formula & symmetry & functional & remark & result \\
\hline
Zr2ON2 & P1 & DFT-r2SCAN & signs depend on the cell's orientation & r22^el 1.12 pm/V; r11^el 1.26 pm/V; r32^el -0.95 pm/V; r43^el -0.93 pm/V; r31^el -0.70 pm/V; r53^el -0.69 pm/V \\
ZnBeSi2P4 & I-4 & DFT-r2SCAN & signs depend on the cell's orientation & r63^el 1.70 pm/V; r41^el 1.67 pm/V; r51^el 0.08 pm/V; r13^el 0.08 pm/V \\
BPS4 & I222 & r2SCAN and r2SCAN+rVV10 & signs depend on the cell's orientation & r41^el 1.32 pm/V; r52^el 0.82 pm/V; r63^el 0.88 pm/V \\
Mg2PO4Cl & Pna21 & DFT-r2SCAN & signs depend on the cell's orientation & r23^el -0.14 pm/V; r33^el 0.01 pm/V; r42^el -0.14 pm/V; r13^el 0.09 pm/V; r51^el 0.09 pm/V \\
Ga2MgTe4 & I-42m & r2SCAN and r2SCAN+rVV10 & signs depend on the cell's orientation & r63^el 3.97 pm/V; r41^el 4.28 pm/V \\
CdMgSi2P4 & I-4 & DFT-r2SCAN & signs depend on the cell's orientation & r41^el -2.97 pm/V; r63^el -2.94 pm/V; r13^el -0.21 pm/V; r51^el -0.21 pm/V \\
MgBiO2F & P4mm & DFT-r2SCAN & signs depend on the cell's orientation & r33^el 2.10 pm/V; r51^el -0.91 pm/V; r13^el -0.68 pm/V \\
VTa9O25 & I-4 & DFT-r2SCAN & signs depend on the cell's orientation & r51^el 0.05 pm/V; r63^el 0.21 pm/V; r13^el 0.05 pm/V; r41^el 0.23 pm/V \\